DFT results

Q: What does HSE give for O on C's site with added H near the interface of nitrided SiO2 on the polar faces of 4H-SiC (nitrided SiO2/4H-SiC interface 1 (Si face, (0001)), 0.9 Å into the 4H-SiC) (remark: one site in one model; shallow levels aren't counted)?
A: The stable charge with the Fermi level at the VBM of 4H-SiC is 3 e and the stable charge with the Fermi level at the CBM of 4H-SiC is -1 e.

Task: estimate the TASK result for the hydrogen interstitial (H_i) in the vicinity of the Al2O3–4H-SiC(0001) interface (2.5 Å into the 4H-SiC from interface 2, the C face, (000-1), of 4H-SiC against Al2O3, bonded to 1 C + 1 Si at charge +1, bonded to 1 C at charge -1) (remark: one site in one model; shallow levels aren't counted).
Answer: stable charge with the Fermi level at the VBM of 4H-SiC 1 e and stable charge with the Fermi level at the CBM of 4H-SiC -1 e